First-principles data

compound	case	method	remark	mean bond length of O bound to 2 cations (at the face with the higher vacuum level) [Å]	mean Bader charge of O bound to 2 cations (at the face with the higher vacuum level) [e]	mean bond length of O bound to 3 cations (at the face with the higher vacuum level) [Å]	mean Bader charge of O bound to 3 cations (at the face with the higher vacuum level) [e]	mean bond length of O bound to 4 cations (at the face with the higher vacuum level) [Å]	mean Bader charge of O bound to 4 cations (at the face with the higher vacuum level) [e]
free-standing (001) slab of monoclinic (P21/c) Hf0.5Zr0.5O2 with 6 cation layers	Hf and Zr occupying alternate planes, +1.5% equibiaxial strain, adsorbate-free	r2SCAN+rVV10	not checked against measurements	2.05	-1.28	2.06	-1.28	2.26	-1.37